Simulation summary

Q: What does r²SCAN give for La2Pt2Au (P4/mbm, #127)?
A: The average QTAIM charge of La is 1.61 e, the average QTAIM charge of Pt is -1.22 e and the average QTAIM charge of Au is -0.76 e.

Task: estimate the r²SCAN+rVV10 shifted to the HSE06 gap result for C9H11BrN2O4 (P21).
Answer: long-wavelength refractive index 1.73, optical permittivity ε_opt 3.00, refractive index at 589 nm 1.78, birefringence in the long-wavelength limit 0.231, refractive-index anisotropy at 589 nm 0.272 and V-number 21

Task: estimate the r²SCAN result for FeCu3 (R-3m, #166).
Answer: heat of formation 0.09 eV/atom

Q: What does r²SCAN shifted to the HSE06 gap give for KSc(SeO3)2 (Pnma, #62)?
A: The E_onset (direct absorption, α = 1/μm) is 5.71 eV, the theoretical E_onset − Eg is 0.33 eV, the E_onset (direct absorption, α = 10/μm) is 5.84 eV, the direct optical absorption coefficient α at λ = 589 nm is 0.00 per μm and the theoretical maximum power conversion efficiency of a 0.5 μm thick solar cell from direct absorption is 0.0 %.

Task: estimate the r²SCAN result for Eu4CmO(BO3)3 (Cm).
Answer: magnetic moment per Cm site -6.33 μB

Task: estimate the r²SCAN result for Y3Ga (Immm, #71).
Answer: (ρλ)_max (worst transport axis) 24.2 ×10⁻¹⁶ Ω m²

Task: estimate the r²SCAN result for CuGaAl (P4_2/mmc, #131).
Answer: unscreened free-carrier plasma energy ħω_p 8.26 eV, minimum Drude plasma frequency over polarization directions 8.02 eV, position of the lowest plasmon resonance 15.06 eV, solar absorptance of an opaque sample 27 %, T_lum (film thickness 10 nm) 16 % and width of the hyperbolic region 0.00 eV

Q: What does HSE06 give for Ba6Ag3O (Cmc2_1, #36)?
A: The theoretical band gap Eg is 0.00 eV.

Task: estimate the r²SCAN result for Y3Pt4In7 (C2/m).
Answer: Fermi-level DOS projected onto Y 4d orbitals (per eV per Y atom) 0.56, Fermi-level DOS projected onto Pt 5d orbitals (per eV per Pt atom) 0.18, Fermi-level DOS projected onto In 5s orbitals (per eV per In atom) 0.039 and Fermi-level DOS projected onto In 5p orbitals (per eV per In atom) 0.29

Task: estimate the r²SCAN result for CaMnPdAs2 (I-4m2, #119).
Answer: perceptual lightness L* 69, CIE a* 3, CIELAB b* -1 and chroma C* 3

Q: What does r²SCAN shifted to the HSE06 gap give for Na2U2O7 (C2/m)?
A: The long-wavelength refractive index is 1.96, the optical permittivity ε_opt is 3.83, the refractive index at 589 nm is 2.01, the birefringence in the long-wavelength limit is 0.068, the refractive-index anisotropy at 589 nm is 0.044 and the V-number is 23.

Q: What does HSE06 give for K2NaVF6 (R-3m)?
A: The theoretical band gap Eg is 3.60 eV.